First-principles data

Compound; Case; Theory; Remark; Result
α-cristobalite SiO2(101) with 4.9 single silanols per nm²; "reaction O-Hf(C5H5)(NMe2)2* + H → O-Hf(C5H5)(NMe2)* + HNMe2 (ligand's removal by a hydrogen atom; following O-H* + HfCp(NMe2)3 → O-Hf(C5H5)(NMe2)2* + HNMe2; the grafted Hf is bonded to one O of the surface), 1.63 nm² cell"; HSE06-D3(BJ)//r²SCAN+rVV10; "not checked against measurements; the surface has already gained unpaired spins"; activation barrier (from the adsorbed state) 0.19 eV
dimerized Si(100)-(2×1) with one terminal Si-H bond per dimer atom; "etch step (*Si)2(*SiH)SnF + HF(g) → (*Si)(*SiH)SnF2 + *SiH (HF breaking the Sn-Si back bond; Sn in place of the reacting Si atom), 1.18 nm² cell"; RPBE//r²SCAN+rVV10; r2SCAN+rVV10 missed its lab check on barriers; "activation barrier (from the adsorbed state) 1.51 eV; transition-state energy (relative to the separated reactants) 1.25 eV; reverse barrier 0.97 eV"